compound; symmetry; system; functional; remark; result
elemental silicon; -; Mg_i defect, charge +1, spin 1/2, about Td symmetry, nucleus: Si with 4 Si at 2.36 to 2.43 Å and 1 Mg at 2.78 Å, 2.78 Å from the atom with the most spin, mean of 6 alike; HSE06 hybrid DFT; "probably depends on the cell's size; sensitive to the k-mesh"; "spin-up minus spin-down electron count in the atom's Voronoi cell 0.009 electrons; spin-up minus spin-down s occupation in the atom's PAW sphere 0.002 electrons; site-projected net spin of p character (PAW sphere) -0.001 electrons; integrated d spin density inside the atomic PAW sphere 0.002 electrons"
ordered Hf0.5Zr0.5O2; Pc; H_i-W_Hf, polar orthorhombic phase, Hf and Zr in alternate (001) planes, charge +1, spin 1, about C1 symmetry, nucleus: Hf with 7 O at 2.04 to 2.24 Å, 3.42 Å from the atom with the most spin; DD-PBE0 on HSE06 geometries; -; spin-up minus spin-down electron count in the atom's Voronoi cell 0.004 electrons
polar orthorhombic hafnium(IV) oxide; Pca21; V_O-F_O, charge 0, spin 1/2, on the O site with 3 Hf at a mean 2.10 Å and the O site with 4 Hf at a mean 2.18 Å, about C1 symmetry, nucleus: Hf with 6 O at 2.03 to 2.23 Å, 3.35 Å from the atom with the most spin; PBEsol on HSE06 geometries; the electron may be partly the host's own; spin-up minus spin-down electron count in the atom's Voronoi cell 0.102 electrons
gallium monophosphide; -; V_P-Zn_Ga, charge +1, spin 1/2, about C3v symmetry, nucleus: Ga with 3 P at 2.32 Å, with the most spin, mean of 3 alike; r2SCAN on HSE06 geometries; this charge is never the stable one; spin-up minus spin-down electron count in the atom's Voronoi cell 0.205 electrons
carbon; Fd-3m; Se_C defect, charge +1, spin 1/2, about Cs symmetry, nucleus: Se with 4 C at 1.79 to 1.84 Å, part of the defect and with the most spin; PBEsol on HSE06 geometries; -; spin-up minus spin-down electron count in the atom's Voronoi cell 0.231 electrons
gallium monoarsenide; -; W_i defect, charge +2, spin 1, about C3v symmetry, nucleus: Ga with 4 As at 2.40 to 2.55 Å and 1 W at 2.56 Å, 2.56 Å from the atom with the most spin; r2SCAN on HSE06 geometries; -; spin-up minus spin-down electron count in the atom's Voronoi cell 0.002 electrons
tetragonal strontium titanium trioxide; I4/mcm; Hg_Ti defect, charge -1, spin 1/2, about C1 symmetry, nucleus: Hg with 6 O at 2.09 to 2.26 Å, part of the defect and with the most spin; r2SCAN on HSE06 geometries; "this charge is never the stable one; some of the distortion may be the host's own"; spin-up minus spin-down electron count in the atom's Voronoi cell 0.256 electrons
4H-SiC; P63mc; interstitial Au, 4H polytype, charge +2, spin 1/2, about Cs symmetry, nucleus: Si with 4 C at 1.84 to 1.89 Å, 1.84 Å from the atom with the most spin, mean of 2 alike; PBEsol on HSE06 geometries; -; spin-up minus spin-down electron count in the atom's Voronoi cell 0.010 electrons